* Sc₈RhZn₂ (C2/m): r2SCAN elastic stiffness C11 113 GPa, elastic stiffness C12 50.7 GPa, elastic stiffness C13 58.6 GPa, elastic stiffness C22 111 GPa, elastic stiffness C23 51.0 GPa, elastic stiffness C33 114 GPa